Task: estimate the LDA+U result for Ca₂Ti₃PbO₁₀ (space group P1̄, #2).
Answer: orientationally averaged effective hole mass (harmonic average) 4.445 mₑ

Task: estimate the PBEsol+U result for MnHfF₆ (space group R3̄, #148) (remark: doubtful).
Answer: orientationally averaged effective hole mass (harmonic average) 1.671 mₑ

Task: estimate the vdW-DF2 result for AgNCS (space group P2₁/m, #11) (remark: doubtful).
Answer: orientationally averaged effective hole mass (harmonic average) 0.953 mₑ

Task: estimate the EV93 result for RhTeBr (space group P21/m) (remark: doubtful).
Answer: orientationally averaged effective hole mass (harmonic average) 0.386 mₑ

Q: What does LAK give for Si₂As₂O (space group Cmc2₁, #36)?
A: The orientationally averaged effective hole mass (harmonic average) is 0.816 mₑ and the median energy of optical transitions is 5.028 eV.

Q: What does WC give for K₃ZnH₅ (space group I4/mcm, #140)?
A: The orientationally averaged effective hole mass (harmonic average) is 1.637 mₑ.

Q: What does mBJ give for CsMgZn₃As₃ (space group Pmm2, #25)?
A: The orientationally averaged effective hole mass (harmonic average) is 0.393 mₑ.

Q: What does r²SCAN give for Zr₃Pd₄SbPAs₂ (space group Fmm2, #42)?
A: The orientationally averaged effective hole mass (harmonic average) is 0.357 mₑ and the E_mix (ref. Zr₃Pd₄Sb₂As₂ and Zr₃Pd₄P₂As₂, both I4̄2m) is 9.407 meV/atom.

Task: estimate the LAK result for cubic CsCdCl₃ (remark: doubtful).
Answer: orientationally averaged effective hole mass (harmonic average) 0.680 mₑ

Task: estimate the LDA result for CsRbPdH₂ (space group Cmcm, #63) (remark: doubtful).
Answer: orientationally averaged effective hole mass (harmonic average) 0.787 mₑ

Q: What does LAK give for GaAl₄As₄Sb (space group Cm, #8)?
A: The orientationally averaged effective hole mass (harmonic average) is 0.282 mₑ.

Q: What does r²SCAN give for Ba₃SiS₄O (space group R3m, #160) (remark: doubtful)?
A: The orientationally averaged effective hole mass (harmonic average) is 2.452 mₑ.

Task: estimate the N12 result for MgZn₂Hg₂S₃Se₂ (space group C2, #5).
Answer: orientationally averaged effective hole mass (harmonic average) 0.298 mₑ

Q: What does r²SCAN give for La₂Y₃SbO₈I₂ (space group I4mm, #107)?
A: The orientationally averaged effective hole mass (harmonic average) is 2.698 mₑ and the E_mix (ref. LaY₂O₄I and LaSb₂O₄I, both P4/mmm) is -36.29 meV/atom.

Task: estimate the mBEEF result for CaMo₂O₆ (space group C2/m, #12).
Answer: orientationally averaged effective hole mass (harmonic average) 2.176 mₑ and highest spin moment of any atom 0.864 μB

Q: What does HISS+SOC give for Pb₃SnS₃Se (space group R3m, #160) (remark: doubtful: the gap is so narrow that the bands may be inverted)?
A: The orientationally averaged effective hole mass (harmonic average) is 0.069 mₑ.